Simulation summary

metathesis reaction SiH$_2$I$_2$ + BCl$_3$ → SiHClI$_2$ + BHCl$_2$ in the gas phase by r2SCAN-D4//ωB97X-D3(BJ) (remark: not checked against measurements) => enthalpy barrier at 298 K with respect to the free reactants on the singlet potential energy surface 82.2 kJ/mol
Ga-Zn-O in the amorphous phase (Ga:Zn at. ratio 1:5), Zn atom (bonded to 3 O; to 4 O without the defect; 2.75 Å from the defect) at an O vacancy (charge 0; the missing O was bonded to 1 Ga and 3 Zn; nearest metals Ga at 1.6 Å, Zn at 1.7 Å, Zn at 2.6 Å, Zn at 2.8 Å and Ga at 3.2 Å) by LAK on r2SCAN geometries (remark: such values missed their lab check; a learned potential made the glass) => C_Q(⁶⁷Zn) 59.6 MHz
amorphous In-Ga-Zn-O (In:Ga:Zn = 2:1:1), Zn atom (neighbours O at 1.82, 1.95, 2.01 and 2.12 Å; nearest metal Ga at 2.83 Å; 3.87 Å from the defect) at interstitial H (charge +1; as a hydroxyl; nearest metals Zn at 2.5 Å, In at 2.5 Å, Ga at 2.7 Å, In at 2.7 Å and In at 2.9 Å) by LAK on r2SCAN geometries (remark: such values missed their lab check; a learned potential made the glass; includes a lasting rearrangement of the glass) => C_Q(⁶⁷Zn) -31.1 MHz, asymmetry parameter η of the electric field gradient tensor 0.59
(0001) face of beta-Si$_3$N$_4$ bearing 6.0 NH$_2$ and 6.0 NH species per square nanometre, C atom (in a molecule with no bond to the surface; bonded to 2 H, O and C; one of 4 alike) of intact adsorbed Si(OEt)4, adsorbate coverage of 0.67 per nm² by r2SCAN+rVV10 => minimum C–H bond length 1.09 Å, longest C–H bond length 1.10 Å, r(C-O) 1.44 Å, d(C–C) 1.51 Å, height above the topmost non-hydrogen atom of the adsorbate-free surface 2.7 Å
clean silicon (100) surface with p(2×2) dimer buckling, band of the N-C stretch of CH2 bonded to C and N (mixed with the C-C stretch of CH3 bonded to C; the lower in wavenumber of 2 such; 2 modes per cell) at the reacting site after the step Hf(NEtMe)4 → Hf(NEtMe)3* + NEtMe*, 1.2 nm² per periodic cell by r2SCAN+rVV10 (remark: not checked against measurements; the product may have lower forms) => IR intensity per cell from the dynamic dipole normal to the surface 6.1 km/mol
amorphous In-Ga oxide (In:Ga = 3:1), O atom (bonded to 2 In and 1 Ga; 2.92 Å from the defect) at an O vacancy holding two H (charge +2; as one H on metal and a hydroxyl; the missing O was bonded to 3 In and 1 Ga; nearest metals Ga at 2.0 Å, In at 2.1 Å, In at 2.2 Å, In at 2.4 Å and In at 3.6 Å) by DFT-r2SCAN (remark: not checked against measurements; a learned potential made the glass; without the cell's charged background, about 0.2 eV higher per unit of positive charge; with the core hole its sign may differ) => initial-state contribution to the O 1s binding energy shift from the average over O atoms in the defect-free film 0.05 eV, O 1s BE shift (initial state only, same atom, defective minus pristine) 0.29 eV
hydroxylated alpha-Al$_2$O$_3$ (0001) carrying 15.3 × 10¹⁴ bridging OH/cm², band of the O-H stretch of hydrogen-bonded OH bonded to two Al (the higher in wavenumber of 2 such; one mode per cell) at the reacting site after the step O-H* + (O)2MoF4* → (O)3MoF3* + HF (earlier: MoF6 binds at O-H and loses F as HF, then the grafted group loses F as HF to another O-H), 1.4 nm² per periodic cell by r2SCAN+rVV10 (remark: not checked against measurements; the product may have lower forms) => IR intensity per cell from the dynamic dipole normal to the surface 1.1 km/mol
sphalerite (zinc(II) sulfide), arsenic at the zinc position ($\mathrm{As_{Zn}}$) by r2SCAN with HSE06 band edges (remark: the host's gap may be too narrow) => E(2+/1+) - E$_{VBM}$ 0.33 eV, E$_{CBM}$ - E(2+/1+) 3.05 eV, E(1+/0) - E$_{VBM}$ 1.96 eV, E$_{CBM}$ - E(1+/0) 1.42 eV, E(0/1−) - E$_{VBM}$ 2.71 eV, E$_{CBM}$ - E(0/1−) 0.66 eV
4H-silicon carbide, nickel at the silicon position ($\mathrm{Ni_{Si}}$), 4H structure, defect on Si_h with net charge -2 and 2 unpaired electrons, carrier scattering not included, 1e20 defects per cm³, mean over crystal directions by HSE06 (partly with r2SCAN force constants) + T-matrix and Boltzmann transport (remark: the same calculation in r2SCAN missed its lab check on dopants that give free carriers; leaves out scattering by the defect's spin or reorientation; from a small supercell, whose images affect the defect strongly) => lattice thermal conductivity at 300 K with defect scattering from the mass difference only 291 W/mK
CH$_3$CH$_2$OH* on Ru(0001) bearing 1.9 pre-adsorbed 1,3-cyclohexadiene (chd) molecules per nm², 1.59 nm² cell, chd: 1,3-cyclohexadiene by rev-vdW-DF2 (remark: this method missed its lab check on clean surfaces) => binding energy to the surface (negative if bound) -0.68 eV
bare (100) facet of MgO, ligand transfer O* + Hacnac → O-H* + acnac* (acnac = 4-iminopent-2-en-2-olate), which hands acnac to a top Mg atom (originally bonded to 5 O), 1.41 nm² slab cell by RPBE//r2SCAN+rVV10 (remark: not checked against measurements) => adsorption energy E$_{ads}$ prior to reaction, with negative values for exothermic adsorption 0.07 eV, ΔE$_{rxn}$ (reactants at infinite separation → product, lowest-energy surface found) 0.16 eV
Ni$_3$Al (trinickel aluminide) in #221, interstitial helium ($\mathrm{He_{i}}$) diffusion by DFT-r2SCAN (remark: not checked against measurements; run without spin, though r2SCAN would give the crystal moments) => migration barrier for 3D diffusion without ZPE correction 0.69 eV, migration energy for three-dimensional diffusion including zero-point energy 0.70 eV
InP (indium(III) phosphide) in #216, copper on the indium sublattice at the In-core 30° Shockley partial dislocation, Burgers vector 1/6⟨112⟩, line along ⟨110⟩, glide plane (111), core structure: glide set, with its core atoms paired along the line, one defect per 16.7 Å of line by DFT-r2SCAN => nearest-neighbor distance of Cu at the dislocation core, charge state 0 2.23 Å, net atomic charge of Cu at the dislocation core from Löwdin population analysis, charge state 0 0.69 e, lowest-energy site to core center distance (q = 0) 0.8 Å, excess Voronoi volume, in the undecorated dislocation core, of the lowest-energy site for defect charge 0 5.0 %
BN (boron nitride) in #216, interstitial silicon ($\mathrm{Si_{i}}$), charge state +2, free-carrier scattering neglected, defect concentration 1 × 10²⁰ cm⁻³ by PBEsol (partly with r2SCAN force constants) + T-matrix and Boltzmann transport (remark: the same calculation in r2SCAN missed its lab check on dopants that give free carriers; the defect's scattering is probably a little low; from a small supercell, whose images affect the defect strongly) => mean phonon-defect scattering rate at 3 THz (force-constant perturbation only) 7.4 ns⁻¹, mean phonon-defect scattering rate at 4 THz (force-constant perturbation only) 78 ns⁻¹, mean phonon-defect scattering rate at 6 THz (force-constant perturbation only) 290 ns⁻¹, mean phonon-defect scattering rate at 8 THz (force-constant perturbation only) 180 ns⁻¹, mean phonon-defect scattering rate at 12 THz (force-constant perturbation only) 160 ns⁻¹, mean phonon-defect scattering rate at 16 THz (force-constant perturbation only) 180 ns⁻¹
H diffusion from a deeper to a shallower site at Co/Si-terminated CoSi$_2$(110), initial state: most stable site 2.15–4.3 Å deep, final state: most stable subsurface site down to 2.15 Å, moving atom: the most weakly adsorbed of 8 H per cell (9.9 nm⁻²), others remain adsorbed by r2SCAN+rVV10 on rescaled rev-vdW-DF2 geometries (remark: not checked against measurements) => zero-point-exclusive overall barrier height 0.20 eV
clean TiO$_2$ anatase (101), ordered monolayer of the carboxylic acid C12H25NO2 (R-COOH → RCOO* + H*, R = 11-aminoundecyl, H* on a surface anion), areal density 5.17 nm⁻², 2-molecule supercell by rev-vdW-DF2 (remark: this kind of calculation missed its lab check; such tilts were far too large) => mean θ$_{tilt}$ (tail axis to surface normal) 30.5 degrees